First-principles data

Formula  Case  Functional  Remark  Result
4H-SiC(0001) passivated with one OH group per surface silicon  band of the O-H stretch of hydrogen-bonded OH bonded to Hf and Si (one mode per cell) at the reacting site after the step O-H* + HfCl4 → O-HfCl3* + HCl, A_cell = 1.0 nm²  r2SCAN+rVV10  an idealized termination; the product may have lower forms; rough for a hydrogen-bonded group  anharmonic wavenumber (Morse estimate) 3300 cm-1
amorphous-phase La2Si2O7  reaction Si-O + HBr → Si-Br + H-O of one molecule with one Si-O bond, attack on Si bonded to 4 O, cleaving one 1.7 Å bond to O that bridges 2 Si at 140°, site chosen for low product energy  PBE0-D3(BJ) on r2SCAN+rVV10 geometries  a learned potential made the glass  theoretical gap of the cell at Γ (before the molecule comes) 6.68 eV